Calculated properties

Cu₆GeTaS₈ in P6₃mc, No. 186 | r2SCAN | volume 18.9 A^3/atom